DFT results

tetragonal AuInTe<sub>2</sub> (I-42m, #121)
functional: r²SCAN+SOC
reciprocal of the direction-averaged inverse hole effective mass: 0.575 m_e

monoclinic Cu<sub>2</sub>Ga<sub>2</sub>SeTe<sub>3</sub> (C2, #5), neutral V<sub>Se</sub> center, relative to the pure elements, supercell of 32 atoms
functional: PBEsol
defect formation enthalpy ΔH<sub>f</sub>: 2.6 eV

monoclinic nickel metasilicate (NiSiO<sub>3</sub>) (C2/c, #15), (001) surface, t<sub>film</sub> = 7.3 Å
functional: optB88-vdW
largest local spin magnetic moment μ<sub>spin</sub>: 1.637 μ_B

rhombohedral BaCa<sub>2</sub>Mg<sub>2</sub>In<sub>2</sub> (R-3m, #166), Pb<sub>In</sub> center, 1/8 substitution
functional: PBEsol
energy of substitution: -0.5 eV

(110)-oriented tetragonal SnPtO<sub>4</sub> surface (I4<sub>1</sub>md, #109), t<sub>film</sub> = 9.3 Å
functional: HSE06
conduction band minimum below the vacuum level: 6.0 eV

Pd3Au8 (C2/m), neutral Pd vacancy (next to 11 Au and 1 Pd), 33-atom cell
functional: HSEsol
N(E) within ~0.4 eV of E<sub>F</sub>: 0.239 states/eV per atom

InGaAlSb3 (Pm), Cd substituting for Al (site 2 of 2), 1 in 4
functional: LDA
calculated ε(lowest unoccupied) − ε(highest occupied): 0.000 eV

Ba2AuSn3 (Fmmm)
functional: N12
N(E) within ~0.4 eV of E<sub>F</sub>: 0.441 states/eV per atom

(100)-oriented tetragonal RbNa<sub>2</sub>TaSe<sub>4</sub> surface (I-42m, #121), t<sub>film</sub> = 3.8 Å
functional: HSE06
valence band maximum below the vacuum level: 6.0 eV

RbCdSbBr6 (P312, No. 149)
functional: r2SCAN
elastic modulus C<sub>44</sub>: 5.85 GPa
Poisson's ratio (Voigt–Reuss–Hill average): 0.332
aggregate compressional wave velocity V<sub>P</sub>: 2.218 km s⁻¹
polycrystalline transverse sound velocity: 1.111 km s⁻¹
elastic Debye temperature θ<sub>D</sub>: 110.2 K

IrSn2 (Fm-3m), Zn substituting for Sn, 1 in 16
functional: SOGGA
N(E) within ~0.4 eV of E<sub>F</sub>: 0.469 states/eV per atom

PdAg2 (Pnma), (001) surface, 9.1 Å film
functional: PBEsol
remark: doubtful
electron work function: 4.7 eV

tetragonal HfTa<sub>2</sub>Ge<sub>2</sub> (P4/mbm, #127), Ga<sub>Ge</sub> center, 1/12 substitution
functional: HSE06
remark: doubtful: it includes the strain energy of another functional's geometry
energy of substitution: -0.1 eV

monoclinic In<sub>3</sub>Au<sub>2</sub>SbP<sub>4</sub> (Cm, #8)
functional: TM
remark: doubtful: it includes the strain energy of another functional's geometry
In<sub>3</sub>Au<sub>2</sub>Sb<sub>5</sub>–In<sub>3</sub>Au<sub>2</sub>P<sub>5</sub> mixing energy (C2/m endmembers as reference): 8.508 meV atom⁻¹

(010)-oriented orthorhombic BaRu<sub>2</sub>Ge<sub>2</sub> surface (Fddd, #70), t<sub>film</sub> = 7.9 Å
functional: r²SCAN+SOC
remark: doubtful: it includes the strain energy of another functional's geometry
E<sub>surf</sub>: 1.6 J/m²

orthorhombic V<sub>3</sub>W<sub>3</sub>Mo<sub>2</sub> (Immm, #71)
functional: r²SCAN+rVV10+SOC
N(E) within ~0.2 eV of E<sub>F</sub>: 0.530 states/eV per atom